DFT results

According to r2SCAN, Rb3CdF6 (P21/c) has a field gradient Vzz (Cd) of -0.96 ×10²¹ V/m² and a field gradient's asymmetry (Cd) of 0.58.
According to r²SCAN+U, rhombohedral Ni3TeO6 (trinickel tellurate) (R3) has an electron mass (in the ab plane) of 0.42 m_e and an electron mass (along c) of 0.38 m_e.
According to r²SCAN + spin-orbit coupling, RbKSn2Br6 (R3) has a r2SCAN gap with the coupling of 2.17 eV.
According to r2SCAN, orthorhombic La2NiGaSe5 (lanthanum nickel gallium selenide) (Cmc2_1) has a net magnetic moment of 0.00 μB/atom.
At the r2SCAN level, triclinic BaRe2O8·H2O (P-1) shows an energy above hull of 0.0 meV/atom, a cohesive energy of 5.34 eV/atom, a density of 5.18 g/cm³ and a formation energy with spin-orbit coupling of -1.949 eV/atom.
According to r2SCAN, monoclinic KTeOF3 (P2_1) has an electrons per atom (filled shells, K 3p) of 6.0, a band centre from the valence band top (filled shells, K 3p) of -10.27 eV, an electrons per atom (filled shells, Te 5s) of 1.4, a band centre from the valence band top (filled shells, Te 5s) of -7.17 eV, an electrons per atom (filled shells, Te 5p) of 1.7 and a band centre from the valence band top (filled shells, Te 5p) of -3.47 eV.
According to r2SCAN, monoclinic Pt3Si4 (platinum silicide) (C2/m) has a states at the Fermi level of 0.30 per eV per atom.
At the r²SCAN+rVV10 level, monoclinic K5GaI6 (potassium gallium iodide) (C2/m) shows an electrons per atom (filled shells, K 3p) of 6.0, a band centre from the valence band top (filled shells, K 3p) of -12.94 eV, an electrons per atom (filled shells, Ga 4s) of 2.0, a band centre from the valence band top (filled shells, Ga 4s) of -3.07 eV, an electrons per atom (filled shells, Ga 4p) of 1.0 and an electrons per atom (filled shells, I 5p) of 5.6.